Computed values

Calculations on a neutral O vacancy (site 2 of 6) in MgZnO2 (P3m1) (36-atom cell, from the pure elements) with DFT (PBEsol) yield a defect formation energy of 6.18 eV.
Calculations on NiPtGeSi (P2<sub>1</sub>/m) with MACE-MPA-0 (machine-learned potential) yield an energy of formation of -0.49 eV per atom.
With DFT (PBE), we obtain for hafnium titanate (I-4m2) a lattice constant a of 3.925 Å, a lattice constant c of 10.17 Å, a density of 6.155 g/cm³, a mean distance to the nearest neighbour of 2.000 Å and a mean distance from Hf to its 6 nearest neighbours of 2.081 Å. Experimentally, HfTiO4 (Pbcn) has a density of 7.21 g/cm³.
Calculations on Mg2CdZnO4 (P3m1) with DFT (PBE) yield an energy of formation of -1.91 eV per atom.
With MACE-MPA-0 (machine-learned potential), we obtain for K4SeTe (R-3m) an elastic constant C44 of 8.15 GPa.
With DFT (PBE), we obtain for the (110) face of half-Heusler SnAuSc (F-43m) (d<sub>slab</sub> = 11.5 Å) a surface energy of 1.26 J/m².
With DFT (PBEsol), we obtain for Al<sub>3</sub>Ga<sub>3</sub>As<sub>3</sub>Sb<sub>2</sub>P (P31m) a Vickers hardness (empirical estimate) of 5.640 GPa, a longitudinal speed of sound in a polycrystal of 5.072 km/s, a transverse speed of sound in a polycrystal of 2.873 km/s and an elastic Debye temperature of 329.1 K.
With r2SCAN+rVV10, we obtain for Pb substituting for Al (site 5 of 8) in Al8N5P3 (P3m1) (12.5% Pb) (remark: doubtful) a density of states within about 0.4 eV of the Fermi level of 0.175 states/eV per atom.